Calculated properties

formula; system; theory; remark; result
amorphous Al₂O₃ film surface with an areal OH density of 7.2/nm²; "reaction [C4H12NSi]* + Mo(C6H6)2 → [C4H12NSi]Mo(C6H6)* + C6H6 at a full inhibitor layer of bis(dimethylamino)dimethylsilane (bound by SiMe2(NMe2)2 + H* → SiC4H12N* + C2H7N; 1.8 per nm²), 1.11 nm² cell, gas at 10 Pa"; transition-state theory on optB88-vdW//r2SCAN+rVV10; "not checked against measurements; from a constrained structure, not a true saddle; one patch of a glass that a learned potential made; the slab has a lower form; the true top may be higher; with estimated vibrations"; "activation energy of the reaction from the adsorbed state, from the local Arrhenius slope at 250 °C 2.25 eV; log10 of the rate constant from the adsorbed state in s⁻¹ at 250 °C -8.2"
(0001) surface of β-Si₃N₄ with 6.0 OH and 6.0 NH groups per square nanometre; "reaction O-H* + HfCl4 → O-HfCl3* + HCl at a full inhibitor layer of bis(dimethylamino)dimethylsilane (bound by SiMe2(NMe2)2 + H* → SiC4H12N* + C2H7N; 2.0 per nm²), less one molecule per cell,, 1.50 nm² cell, gas at 10 Pa"; transition-state theory on optB88-vdW//r2SCAN+rVV10; "not checked against measurements; from a constrained structure, not a true saddle; the slab has a lower form; with estimated vibrations"; "activation energy of the reaction from the adsorbed state, from the local Arrhenius slope at 250 °C 1.45 eV; log10 of the rate constant from the adsorbed state in s⁻¹ at 250 °C -0.9; log10 of the reactive sticking coefficient at 250 °C -2.2"
amorphous SiO2 with 4.1 OH per nm²; "reaction O-H* + MoO2Cl2 → O-MoO2Cl* + HCl at a full inhibitor layer of 2,2,6,6-tetramethyl-3,5-heptanedione (enol) (bound by Hthd + OH* → C11H19O2* + H2O; 1.4 per nm²), 1.45 nm² cell, gas at 10 Pa"; transition-state theory on optB88-vdW//r2SCAN+rVV10; "not checked against measurements; one patch of a glass that a learned potential made; the reference layer relaxed to a lower form; the slab has a lower form; with estimated vibrations"; "activation energy of the reaction from the adsorbed state, from the local Arrhenius slope at 400 °C 0.81 eV; log10 of the rate constant from the adsorbed state in s⁻¹ at 400 °C 7.2; common logarithm of the rate coefficient for the reverse process (per second) at 400 °C 10.1; Arrhenius desorption energy E_des of the gaseous product, T = 400 °C 0.32 eV; log10(k_des/s⁻¹) of the gaseous product at 400 °C 13.0; log10 of the reactive sticking coefficient at 400 °C -5.4"
amorphous HfO₂ film surface with an areal OH density of 6.7/nm²; "reaction C4H9S* + H2O → BuSH + OH* at a full inhibitor layer of butanethiol (bound by BuSH + OH* → C4H9S* + H2O; 3.3 per nm²), 1.19 nm² cell, gas at 10 Pa"; transition-state theory on ωB97M-V//r2SCAN+rVV10; "r2SCAN+rVV10 missed its lab check on layers' densities and losses; an upper limit; from a constrained structure, not a true saddle; one patch of a glass that a learned potential made; with estimated vibrations"; "activation energy of the reaction from the adsorbed state, from the local Arrhenius slope at 250 °C 0.98 eV; log10 of the rate constant from the adsorbed state in s⁻¹ at 250 °C 5.5; log10 of the reactive sticking coefficient at 250 °C -5.1"
bare Ru(0001) surface; "reaction Ru(EtCp)(dmpd) → C14H19Ru* + H* (by C-H scission; Ru(EtCp)(dmpd) = (2,4-dimethylpentadienyl)(ethylcyclopentadienyl)ruthenium) at a full inhibitor layer of acetylacetone (enol) (bound by Hacac → C5H7O2* + ½ H2; 2.5 per nm²), less one molecule per cell,, 1.57 nm² cell, gas at 10 Pa"; transition-state theory on r2SCAN+rVV10; "not checked against measurements; with estimated vibrations"; "activation energy of the reaction from the adsorbed state, from the local Arrhenius slope at 250 °C 0.38 eV; log10 of the pre-exponential factor for the reaction from the adsorbed state in s⁻¹ at 250 °C 14.0; log10 of the rate constant from the adsorbed state in s⁻¹ at 250 °C 10.4; common logarithm of the rate coefficient for the reverse process (per second) at 250 °C 4.2; log10 of the reactive sticking coefficient at 250 °C -0.1"
bare Cu(111) surface; "reaction [C6H6N]* + Ru(EtCp)2 → EtCp* + [C6H6N]Ru(EtCp) (Ru(EtCp)2 = bis(ethylcyclopentadienyl)ruthenium) at a full inhibitor layer of aniline (bound by aniline → C6H6N* + ½ H2; 5.4 per nm²), 1.48 nm² cell, gas at 10 Pa"; transition-state theory on rev-vdW-DF2//r2SCAN+rVV10; "not checked against measurements; a surface atom is drawn up, over an unknown barrier; from a constrained structure, not a true saddle; with estimated vibrations"; "activation energy of the reaction from the adsorbed state, from the local Arrhenius slope at 250 °C 2.87 eV; log10 of the rate constant from the adsorbed state in s⁻¹ at 250 °C -13.8; log10 of the reactive sticking coefficient at 250 °C -29.0"
bare W(110) surface; "reaction [CHO2]* + MoCl5 → Cl* + [CHO2]MoCl4* at a full inhibitor layer of HCOOH (bound by HCOOH → CHO2* + ½ H2; 7.4 per nm²), 1.48 nm² cell, gas at 10 Pa"; transition-state theory on rev-vdW-DF2//r2SCAN+rVV10; "not checked against measurements; with estimated vibrations"; "activation energy of the reaction from the adsorbed state, from the local Arrhenius slope at 400 °C 1.56 eV; log10 of the rate constant from the adsorbed state in s⁻¹ at 400 °C 1.5; common logarithm of the rate coefficient for the reverse process (per second) at 400 °C 5.6; log10 of the gross forward rate per site in s⁻¹ at 400 °C, not corrected for the reverse reaction -0.5"